Simulation summary

Task: estimate the RPBE against the same mixture result for NiBi3 in Pnma (compare: mixture).
Answer: energy above the competing-phase mixture (RPBE) -26 meV/atom

Q: What does HSEsol give for CdGaAlS4 in I-4?
A: The calculated minimum direct band gap is 3.55 eV, the crystal density is 3.62 g/cm^3 and the decomposition energy ΔEd (compound minus competing phases) is 11 meV/atom.

Q: What does r2SCAN+rVV10 give for Cs2CaSc2S5 in R3m?
A: The heat of formation is -2.05 eV atom⁻¹.

Q: What does r2SCAN+U give for NaV2O3 in P1?
A: The average volume per atom is 10.4 Å³ per atom.